First-principles data

According to r2SCAN+rVV10, an F atom (bonded to Si of the surface) of reacted TaF5 (split into F4Ta (on Si) and F (on Si)) on clean (010) face of orthorhombic NiSi (Pnma, shortest axis b) (θ = 0.89 nm⁻²) (remark: the thin slab distorts; the surface is metastable, as it has a lower form; other products may be lower) has an adsorbate–substrate bond distance d(F–Si) of 1.62 Å and a vertical offset Δz from the highest non-H atom of the pre-adsorption surface of 1.6 Å.